With DFT (PBE), we obtain for cubic perovskite strontium zirconium trioxide an electron band mass of 0.50 mₑ.